Computed values

DFT-PBE run on Cs5RbPdTe2 (I-4m2) finished: magnetic moment per atom = 0.00 Bohr magnetons per atom
r2SCAN+U run on Pb2Mn2O5 (Pnma) finished: magnetic moment per atom = 0.00 Bohr magnetons per atom
r2SCAN+U run on alpha-CrF4 finished: magnetic moment per atom = 0.00 Bohr magnetons per atom
DFT-PBE run on SrRh (Cmcm) finished: magnetic moment per atom = 0.00 Bohr magnetons per atom